Simulation summary

When the deformation-type intrinsic stacking fault (I2) on (0001) in aluminium nitride in P6_3mc (2% biaxial compressive strain in the plane, periodic repeat of 50 Å) is calculated with TASK on r2SCAN geometries (remark: not checked against measurements), the theoretical narrowing of the energy gap Eg is 1.019 eV, the ΔE_VBM (E_VBM minus that of the perfect crystal) is 0.160 eV and the conduction-band-edge shift with respect to the defect-free crystal, ΔE_CBM is -0.859 eV.